Computed values

Compound & Space group & Functional & Result \\
\hline
CdGe(PO4)2 & C2/m & r2SCAN & formation energy -2.11 eV/atom \\
Mn2(SO3)(OH)2 & Pnma & r2SCAN+U & energy above hull 52 meV/atom; density 3.40 g/cm³ \\